* rhombohedral La₄SrBa₂O₉ (R3): DFT (PBEsol) formation energy -3.15 eV/atom